LaLuGa2O6 (R32) by LDA -> electron band mass 0.43 m_e
HfTi3Rh4Si4 (Pm) by PBEsol -> E_f -1.05 eV/atom
Zr3WN6 (Cmc2_1), neutral Zr vacancy (V_Zr) (site 1 of 2), 40-atom host supercell by r2SCAN (remark: doubtful) -> M_tot per cell 4 Bohr magnetons
Hf2Co4Ga3 (C2/m) by r2SCAN -> unit cell dimension a 7.473 angstrom, length of lattice vector b 4.326 angstrom, c-axis length 7.815 angstrom, mass density 10.61 g/cm^3, average nearest-neighbor distance 2.464 angstrom, cell angle beta (conventional cell) 96.69 °
rock-salt PbSe (Fm-3m) by PBEsol -> unit cell dimension a 6.103 angstrom; vs measured: a = 6.12 Å (rock-salt, 300 K)
MgYAu2 (P4/mmm) by HSE12s -> density of states N(E) averaged over approximately EF ± 0.4 eV 0.420 states/eV per atom
YNi4Zn8 (C2/m), neutral N interstitial (N_i), 26-atom host supercell by HSE06 -> density of states N(E) averaged over approximately EF ± 0.4 eV 0.307 states/eV per atom
TaRh2Ga (P4/mmm) by PBEsol -> calculated energy band gap 0.00 eV
W4Ta7Mo5 (P-43m) by PBEsol -> reflectance R at λ = 589 nm 51.87 %
Sc4AsTe3 (I4/mmm), (100) facet, film 14.2 angstroms in thickness by PBEsol -> density of states N(E) averaged over approximately EF ± 0.2 eV 0.637 states/eV per atom
CuAl8 (I4/mmm), (110) facet, film 11.9 angstroms in thickness by LDA (remark: doubtful: it includes the strain energy of another functional's geometry) -> surface formation energy 1.11 J/m2
Ga2NP (Pmc2_1), (110) facet, film 12.1 angstroms in thickness by HSE06 -> electron affinity 3.77 eV